Computed values

Task: estimate the HSE06@PBE result for CaBaZr2O6 (P4/mmm).
Answer: calculated minimum direct energy gap 5.459 eV

Q: What does GW (G₀W₀@PBE) give for thortveitite-type Mg2As2O7 (C2/m)?
A: The calculated minimum direct energy gap is 5.619 eV.

Task: estimate the GW (G₀W₀@PBEsol) result for monoclinic ordered InP0.75As0.25 (Pm).
Answer: calculated minimum direct energy gap 0.785 eV

Q: What does HSE give for rhombohedral Ge2ZrTiO6 (R3m)?
A: The calculated minimum direct energy gap is 3.785 eV.